Calculated properties

1. a-Al2O3/a-InGa3Zn2O8 stack, O atom (bonded to 1 Al at 1.76 Å, 1 Zn at 2.00 Å and 1 In at 2.11 Å; 2.4 Å from the defect's centre; 1.8 Å into the amorphous InGa3Zn2O8 from the interface) at N on O's site with added H (charge +4; spin moment 2 μB; 0.4 Å into the amorphous InGa3Zn2O8 from the interface) in a stack: HSE06 (remark: one small model of the interface; includes a wider rearrangement of the stack; an unsure alignment) ground-state intrinsic atomic orbital (IAO) charge on the oxygen atom -0.99 e
2. amorphous Al2O3 on amorphous SiO2, O atom (bonded to 3 Al at 1.81 to 1.95 Å; 2.0 Å from the defect's centre; 3.0 Å into the amorphous Al2O3 from the interface) at an O vacancy (charge +2; 3.7 Å into the amorphous Al2O3 from the interface) in a stack: HSE06 (remark: one small model of the interface; includes a wider rearrangement of the stack) ground-state intrinsic atomic orbital (IAO) charge on the oxygen atom -0.86 e
3. monoclinic HfO2(001) on amorphous SiO2, O atom (bonded to 4 Hf at 1.95 to 2.36 Å; 3.0 Å from the defect's centre; 2.7 Å into the monoclinic HfO2 from the interface) at an O vacancy (charge +2; 3.5 Å into the monoclinic HfO2 from the interface) in a stack: HSE06 (remark: one small model of the interface; atoms move off their sites; the defect has rebonded away from its first site) ground-state intrinsic atomic orbital (IAO) charge on the oxygen atom -0.73 e